First-principles data

TiSiO4 (space group C2) (+4.5% axial strain along [001] at fixed cross-section) was studied in revPBE, where its energy relative to the unstrained cell equals 8.040 meV/atom and its uniaxial stress, positive in tension equals 3.343 GPa. rock-salt InSb (space group Fm-3m) (+0.5% uniaxial strain along [111]) was studied in r2SCAN, where its energy relative to the unstrained cell equals 0.012 meV/atom and its uniaxial stress, positive in tension equals 0.071 GPa. Within EAM (force field), CoNiCu2 (space group Pmm2) (-1% uniaxial deformation along [100]) is found to have an energy relative to the unstrained cell of 0.684 meV/atom and a uniaxial stress, positive in tension of -1.963 GPa. MnFePdNi5 (space group P4/mmm) (-1.6% isotropic strain within the (100) plane) was studied in MACE-MPA-0 (machine-learned potential), where its energy relative to the unstrained cell equals 5.315 meV/atom and its mean in-plane stress, positive in tension equals -4.586 GPa.